When gaseous ScEtCl2 is calculated with PBE0-D3(BJ), the Sc-C distance (centre to ligand) is 2.119 Å, the Sc-Cl distance (centre to ligand) is 2.303 Å, the intrinsic atomic orbital charge on the central Sc is 1.30 e and the Bader charge on the central Sc is 1.92 e.